First-principles data

PET-OMat-S (machine-learned potential) gives monoclinic Ca<sub>2</sub>CuGe<sub>2</sub> in C2/m (-1% uniaxial strain along [100]) an elastic strain energy of 0.534 meV/atom and a uniaxial stress σ (positive in tension) of -0.788 GPa.
SOGGA predicts that rhombohedral ordered Cd<sub>0.4</sub>Hg<sub>0.6</sub>S in R3m (+1.2% uniaxial strain along [1-100]) has an elastic strain energy of 0.462 meV/atom and a uniaxial stress σ (positive in tension) of 0.558 GPa.